crystal; system; method; remark; isotropic hyperfine coupling constant of ¹⁷⁷Hf [MHz]; dipolar ¹⁷⁷Hf hyperfine coupling constant T (A∥ = a_iso + 2T) [MHz]
m-hafnium dioxide; N substitutional on O next to a Ba substitutional on Hf, charge +2, spin 1/2, on the O site with 3 Hf at a mean 2.08 Å, about C1 symmetry, nucleus: Hf with 7 O at 2.06 to 2.23 Å and 1 N at 2.67 Å, 2.67 Å from the atom with the most spin; DD-PBE0 on HSE06 geometries; the isotropic part lacks core polarization; 10.2; 2.20